[DFT-PBEsol] NaKInGaF6 (F-43m): elastic-constant Debye temperature TD = 259.0 K
[DFT-PBEsol] ZrRh2Ni (P4/mmm): elastic-constant Debye temperature TD = 442.5 K
[DFT-HSE06] La2O6PbSn (R3): elastic-constant Debye temperature TD = 299.6 K
[DFT-HSE06] MgRuY2 (P4/mmm): elastic-constant Debye temperature TD = 286.0 K